First-principles data

compound, case, functional, remark, result
oxygen vacancy near the interface between Al2O3 and As-terminated In0.5Ga0.5As(001), "5.2 Å into the amorphous Al2O3 from interface 1, the upper As-terminated (001) face of In0.5Ga0.5As against Al2O3, at a site bonded to 3 Al", HISS, one site in one model; one charge is only metastable; the glass itself may hold the carrier; the same calculation in HSE06 missed its lab check, +1/0 CTL relative to the In0.5Ga0.5As VBM 1.03 eV
one Ne atom on free-standing monolayer h-BN with a 13-atom hole (the three rings about one B) whose 9 rim atoms each carry one H, -, r2SCAN+rVV10, r2SCAN+rVV10 missed its lab check on the few such cases measured, physisorption binding energy Eb (negative for a bound state) -0.072 eV